Simulation summary

According to PET-OMat-S (machine-learned potential), Ir7Rh (Fm-3m, cubic) has an arithmetic mean of the Voigt and Reuss shear moduli of 203.5 GPa, an E_VRH of 504.7 GPa, an elastic constant C11 of 536.8 GPa, an elastic constant C12 of 216.7 GPa, an elastic constant C44 of 239.0 GPa and a Hill-averaged Poisson ratio of 0.240.
In experiments on unstrained NaBO2 (R-3c), the refractive index is 1.57 (at 589 nm, middle principal value). According to HSE06+BSE, sodium metaborate (NaBO2) (Cmc2_1, orthorhombic) (under uniaxial strain of -1.5% in the [010] direction) has an electron–hole binding energy of the lowest direct excitonic state of 1.369 eV, an energy of the lowest optically active exciton of 4.485 eV and a refractive index at 589 nm including excitonic effects of 1.580.
According to DFT (PBEsol), HfNbC2 (R-3m, rhombohedral) (+1% isotropic strain within the (11-20) plane) (remark: doubtful: the average over energy may be far from the value at the Fermi level itself, and can even change the other way) has a density of states within about 0.2 eV of the Fermi energy of 0.321 states/eV per atom.
According to r2SCAN0, Mg2Zn2S3Se (Pm) has a calculated band-gap energy of 4.41 eV.
At the SCAN+rVV10 level, ZrSnS2Te2 (P3m1, trigonal) shows an average volume per atom of 27.4 Å³/atom.
At the r2SCAN+D3(BJ)-ATM level, lithium zinc phosphate (LiZnPO4) (I-4, tetragonal) shows a directionally averaged hole effective mass (harmonic mean) of 2.762 m_e.
According to DFT (PBEsol), HfZrTiMnAl3 (P3m1) has a magnetic moment of 0.18 μB per atom.
According to MACE-MPA-0 (machine-learned potential), Rb2PbI4 (C2/m, monoclinic) has an enthalpy of formation of -1.28 eV atom⁻¹.
At the r2SCAN meta-GGA level, SrAg2Sn3 (P6/mmm, hexagonal) shows an elastic constant C33 of 117.2 GPa, an elastic constant C44 of 6.63 GPa, a Hill-averaged Poisson ratio of 0.425, an aggregate compressional wave velocity VP of 3.074 km/s, a transverse wave speed cT in a polycrystalline solid of 1.113 km/s and a Debye temperature from elastic constants of 126.3 K.
According to r2SCAN meta-GGA, AlB2N2P (I-4m2) (remark: doubtful: two programs disagree under PBEsol) has a c-axis κ_lat at 300 K of 26.46 W/(m K).
At the HSE06 hybrid DFT level, TaRhAl (Imma, orthorhombic) shows a density of states within about 0.2 eV of the Fermi energy of 0.687 states/eV per atom.
At the DFT (PBEsol) level, Mg2ZnO3 (I4/mmm, tetragonal) shows an enthalpy of formation of -2.35 eV atom⁻¹.